## Al2GeSi (space group Cm)
GGA-PBEsol results
mean distance from the Al site to its 8 nearest neighbours: 2.752 Å